Computed values

At the GGA-PBEsol level, GePTh₂ (R3̄m, #166) shows an electrical resistivity at 300 K of 22.8 μΩ·cm.

According to r²SCAN, L12 ZrRh3 (Pm-3m) has an electrical resistivity at 300 K of 12.0 μΩ·cm.

At the GGA-PBEsol level, Mg₂RhPd intermetallic (Fm3̄m, #225) shows an electrical resistivity at 300 K of 3.9 μΩ·cm.

According to GGA-PBEsol, PtAu intermetallic (R3̄m, #166) has an electrical resistivity at 300 K of 8.1 μΩ·cm. Experiment gives Au0.5Pt0.5 (alloy) a resistivity of 43.5 μΩ cm (quenched single-phase solid solution, approximate maximum near 50% Au).

At the GGA-PBEsol level, ScPd5H4 (Cmmm) shows an electrical resistivity at 300 K of 41.7 μΩ·cm.

At the r²SCAN level, calcium holmium nickel boride (CaHo₃Ni₄B₁₆) (I4mm, #107) shows an electrical resistivity at 300 K of 38.2 μΩ·cm.

At the r²SCAN level, nickel zinc nitride (Ni₃ZnN) (Pm3̄m, #221) shows an electrical resistivity at 300 K of 58.6 μΩ·cm.

According to r²SCAN, CsYHg4 (P6/mmm) has an electrical resistivity at 300 K of 93.3 μΩ·cm.